Calculated properties

ZrO2 (space group P42/nmc) by PBEsol => static k value 50.0; vs experimental value: static permittivity 26 (tetragonal, ceramic, 298 K, at 100 kHz)